Simulation summary

At the r2SCAN+rVV10//rev-vdW-DF2 level, the reaction CCHCH2CHCCH2CH2CHO* + O* → CCHCH2CHCCH2CH2CO* + OH* on Ir(111) (remark: the same calculation in rev-vdW-DF2 missed its lab check) shows an E_act vs. separately adsorbed reactants of 0.78 eV.